DFT results

We ran RPBE on Zn at the Σ5 symmetric tilt grain boundary on the (210) plane with [001] tilt axis in fcc Ir (one segregated atom for every 0.83 nm² of boundary) (remark: the same calculation in r2SCAN missed its lab check) and found that its ΔE_seg for the most stable segregation site, bulk Ir substitutional reference (negative = attractive) is -0.35 eV.